Simulation summary

DD-PBE0 run on a-Ga2O3 + 1 H2O (incorporated molecularly or as 2 OH), mean over sites beside voids (remark: a learned potential made the glass; not checked against measurements, and a related check on crystals missed) finished: energy of two hydroxyls relative to the intact molecule = -0.46 eV
r2SCAN meta-GGA run on one added water molecule (whole or as two hydroxyls) in amorphous In-Zn oxide (In:Zn = 5:1), at a site beside a void where it rests at charge 0 as two hydroxyls, with O bonded to Zn at 2.00 Å, In at 2.27 Å, In at 2.28 Å, and O bonded to Zn at 2.10 Å, In at 2.20 Å, In at 2.22 Å (remark: a learned potential made the glass; not checked against measurements, and a related check on crystals missed; one site in one model; includes a lasting rearrangement of the glass) finished: energy of two hydroxyls relative to the intact molecule = -0.68 eV